PBEsol predicts that an isolated 0.79 nm thick (0001) slab of cobalt in No. 194 (slab of 4 atomic layers, ordered N adlayer (9.6 atoms/nm²) on the top surface, 300 K, transport along [112̄0]) (remark: not checked against measurements; a lower magnetic state may have been missed) has a ballistic conductance per width of 10.8 G₀/nm, a ballistic conductance per cross-sectional area of 1.05 ×10¹⁵ S/m², a ratio to the bulk's ballistic conductance per area of 0.942, a ratio to the bulk's conductivity (at the same constant relaxation time) of 0.612, a share of the ballistic conductance in the majority spin channel of 40 % and a ratio to the clean film's ballistic conductance (along the same crystal direction) of 0.849.